Calculated properties

PBEsol+SOC run on ordered Hf₀.₅Ti₀.₅SSe, two-dimensional crystal finished: average DOS within approximately ±0.2 eV of the Fermi level = 0.107 states/eV per atom